DFT results

At the r2SCAN+rVV10 on rescaled PBEsol geometries level, a kink in the [1-10]-directed step bounding the (110) terrace of Cu (Fm-3m, #225) (unreconstructed, from the vicinal (10 11 -2) surface with kinks 10.1 Å apart and terraces 9.4 Å wide) (remark: this method missed its lab check; not converged with the slab's thickness or the k-mesh) shows an E$_{kink}$ of 171 meV, an average distance between independent, thermally generated kinks as estimated at 25 °C of 97 nm, an average distance between independent, thermally generated kinks as estimated at 200 °C of 8.5 nm and an average distance between independent, thermally generated kinks as estimated at 400 °C of 2.6 nm.